DFT results

compound, symmetry, system, theory, result
Sr5MgS6, C2/m, +1.2% uniaxial strain along [010], GGA-PBEsol, lowest Γ-point phonon frequency excluding acoustic modes (imaginary reported as negative) 95.50 cm-1
V3Ni, Pm-3n, -, PET-OMat-S (machine-learned potential), average volume per atom 13 Å3/atom